Computed values

r2SCAN+U+rVV10 gives MnKCl3 in #62 a bulk modulus of 36 GPa. r²SCAN gives Be11CN6 in #146 a bulk modulus of 216 GPa. r²SCAN predicts that Rh2CrV in #139 has a bulk modulus of 203 GPa. r²SCAN predicts that Co7Si in #229 has a bulk modulus of 206 GPa.